DFT results

GaN in P63mc, ordered alloy with In on 1 of 2 Ga sites, wurtzite structure, neutral GaInN2 cell of symmetry P3m1, In fills whole (0001) planes by r2SCAN meta-GGA (remark: good to about 1 Å³) → volume change per In atom relative to the pure host 8.2 Å3